Simulation summary

| compound | symmetry | case | functional | remark | result |
|---|---|---|---|---|---|
| clean Si₀.₅Ge₀.₅(100)-p(2×2) with buckled dimers | - | Cl atom (bonded to Mo) of intact adsorbed MoO2Cl2, adsorption density 0.82 nm⁻² | r2SCAN on r2SCAN+rVV10 geometries | one random arrangement of the alloy; at best metastable, as a reacted form is lower; less sure, as electrons probably drifted into a level that the hole pulls down | Bader charge of Cl (with the core hole, counting its charge) 0.09 e; adsorbate's gain of Bader electrons with the core hole (which overstates the charge transfer) 0.55 |
| clean Ir(111) surface | - | Cl atom (in Cl3W; bonded to W) of the adsorbed product of the step WCl4* → WCl3* + Cl* (earlier: WCl5 dissociates at its bond to Cl), adsorption density 0.98 nm⁻² | r2SCAN on r2SCAN+rVV10 geometries | the product may have lower forms | Bader charge of Cl (ground state) -0.55 e |
| clean (001)-oriented C54 TiSi₂ surface | - | Cl atom (bonded to Mo) of intact adsorbed MoOCl4, adsorption density 0.64 nm⁻² | r2SCAN on r2SCAN+rVV10 geometries | the thin slab distorts; the surface is metastable, as it has a lower form; partly dissociated, with a bond stretched by over 18%; at best metastable, as a reacted form is lower | Bader charge of Cl (ground state) -0.56 e |
| bare AlN(10-10) | - | Cl atom (in Cl4Ta; bonded to Ta) of reacted TaCl5 (split into Cl4Ta (on Al and N) and Cl (on Al)), coverage 1.08 per nm² | r2SCAN on r2SCAN+rVV10 geometries | other products may be lower | Bader charge of Cl (ground state) -0.55 e; Bader charge of Cl (with the core hole, counting its charge) 0.10 e; adsorbate's gain of Bader electrons with the core hole (which overstates the charge transfer) 0.37 |
| clean Co(0001) surface | - | Cl atom (in ClGa; bonded to Ga) of reacted GaCl3 (split into ClGa (on Co) and 2 × Cl (on Co)), adsorption density 1.19 nm⁻² | r2SCAN on r2SCAN+rVV10 geometries | other products may be lower; a charge-transfer final state, so the main line may lie higher | Bader charge of Cl (with the core hole, counting its charge) 0.05 e; adsorbate's gain of Bader electrons with the core hole (which overstates the charge transfer) 0.84 |
| surface-hydroxylated m-ZrO₂(1̄11) (4.5 OH_br/nm²) | - | Cl atom (bonded to Ti; one of 2 alike) of intact adsorbed TiCl4, adsorption density 0.75 nm⁻² | r2SCAN on r2SCAN+rVV10 geometries | a bond of the surface opens | Bader charge of Cl (ground state) -0.56 e; Bader charge of Cl (with the core hole, counting its charge) 0.08 e; adsorbate's gain of Bader electrons with the core hole (which overstates the charge transfer) 0.27; range of the initial-state Cl 2p3/2 shifts over the like atoms (highest less lowest) 0.25 eV |
| orthorhombic Ni₂Si | Pnma, No. 62 | Cl trapped at a vacancy of Si, Cl coordinated by 9 Ni | r2SCAN meta-GGA | - | Bader charge of Cl -0.59 e; Bader volume of Cl 13.7 Å³ |
| clean Si(100)-p(2×2) surface with asymmetric dimers | - | Cl atom (in Cl3W; bonded to W) of reacted WCl5 (split into Cl3W (on Si) and 2 × Cl (on Si)), adsorption density 0.85 nm⁻² | r2SCAN on r2SCAN+rVV10 geometries | other products may be lower; less sure, as electrons probably drifted into a level that the hole pulls down | Bader charge of Cl (with the core hole, counting its charge) 0.09 e; adsorbate's gain of Bader electrons with the core hole (which overstates the charge transfer) 0.60 |
| pristine In₀.₅Ga₀.₅As(110) | - | Cl atom (bonded to Cl) of intact adsorbed Cl2, adsorption density 0.69 nm⁻² | r2SCAN on r2SCAN+rVV10 geometries | the alloy is an ordered stand-in; at best metastable, as a reacted form is lower | Bader charge of Cl (ground state) -0.31 e |
| fluorinated (110) surface of rutile SnO₂ with 4.7 terminal and 4.7 bridging F atoms per nm² | - | Cl atom (in Cl2MoO2; bonded to Mo; one of 2 alike) of reacted MoO2Cl2 (turned into Cl2FMoO2 (with F from the slab, on F and Sn)), adsorption density 0.78 nm⁻² | r2SCAN on r2SCAN+rVV10 geometries | other products may be lower | Bader charge of Cl (ground state) -0.43 e; Bader charge of Cl (with the core hole, counting its charge) 0.14 e; adsorbate's gain of Bader electrons with the core hole (which overstates the charge transfer) 0.20; range of the initial-state Cl 2p3/2 shifts over the like atoms (highest less lowest) 0.18 eV |
| clean CoSi₂(111) surface with Si–Co–Si trilayer termination | - | Cl atom (bonded to W) of intact adsorbed WOCl4, adsorption density 0.91 nm⁻² | r2SCAN on r2SCAN+rVV10 geometries | partly dissociated, with a bond stretched by over 18%; at best metastable, as a reacted form is lower; a charge-transfer final state, so the main line may lie higher | Bader charge of Cl (with the core hole, counting its charge) 0.03 e; adsorbate's gain of Bader electrons with the core hole (which overstates the charge transfer) 0.84 |
| bare Al(111) | - | Cl atom (in AlCl2; bonded to Al, and to Al of the surface) of the adsorbed product of the step AlCl3 → AlCl2* + Cl*, coverage 0.91 per nm² | r2SCAN on r2SCAN+rVV10 geometries | the product may have lower forms | Bader charge of Cl (ground state) -0.86 e; Bader charge of Cl (with the core hole, counting its charge) -0.16 e; adsorbate's gain of Bader electrons with the core hole (which overstates the charge transfer) 0.83 |
| amorphous HfO₂ bearing 6.7 fluorine atoms per square nanometer | - | Cl atom (bonded to Cl) of intact adsorbed Cl2, adsorption density 0.84 nm⁻² | r2SCAN on r2SCAN+rVV10 geometries | one small patch, and a learned potential made the glass; the surface is metastable, as it has a lower form; less sure, as electrons probably drifted into a level that the hole pulls down | Bader charge of Cl (with the core hole, counting its charge) 0.34 e; adsorbate's gain of Bader electrons with the core hole (which overstates the charge transfer) 0.54 |
| alpha-Al₂O₃ | R3̄c, No. 167 | pair made of a Cl-on-O substitution and a Ga-on-Al substitution, charge -1, atom: Cl with 3 Al at 2.13 to 2.23 Å, 1 Ga at 2.55 Å and 4 O at 2.69 to 2.74 Å, part of the defect | r2SCAN meta-GGA | - | Bader charge of Cl (ground state) -0.90 e |
| clean W(110) surface | - | Cl atom (in Cl3W; bonded to W, and to W of the surface; one of 2 alike) of the adsorbed product of the step WCl4* → WCl3* + Cl* (earlier: WCl5 dissociates at its bond to Cl), adsorption density 0.88 nm⁻² | r2SCAN on r2SCAN+rVV10 geometries | the product may have lower forms | Bader charge of Cl (ground state) -0.60 e; Bader charge of Cl (with the core hole, counting its charge) -0.06 e; adsorbate's gain of Bader electrons with the core hole (which overstates the charge transfer) 0.74; range of the initial-state Cl 2p3/2 shifts over the like atoms (highest less lowest) 0.33 eV |
| clean Rh(111) surface | - | Cl atom (bonded to Mo, and to Rh of the surface; one of 2 alike) of intact adsorbed MoCl5, adsorption density 1.01 nm⁻² | r2SCAN on r2SCAN+rVV10 geometries | includes a rearrangement of the slab | Bader charge of Cl (ground state) -0.44 e; Bader charge of Cl (with the core hole, counting its charge) 0.00 e; adsorbate's gain of Bader electrons with the core hole (which overstates the charge transfer) 0.73 |
| pristine (0001) facet of β-phase Si₃N₄ | - | Cl atom (bonded to Cl) of intact adsorbed Cl2, adsorption density 0.67 nm⁻² | r2SCAN on r2SCAN+rVV10 geometries | the surface is metastable, as it has a lower form; at best metastable, as a reacted form is lower | Bader charge of Cl (ground state) -0.16 e |
| 4H-SiC(0001), with one H on each top Si atom | - | Cl atom (in ClF, which has no bond to the surface; bonded to F) of reacted ClF3 (split into ClF (with no bond to the surface) and 2 × F (on Si)), coverage 1.02 per nm² | r2SCAN on r2SCAN+rVV10 geometries | other products may be lower; less sure, as electrons probably drifted into a level that the hole pulls down; a charge-transfer final state, so the main line may lie higher | Bader charge of Cl (with the core hole, counting its charge) 0.58 e; adsorbate's gain of Bader electrons with the core hole (which overstates the charge transfer) 0.48 |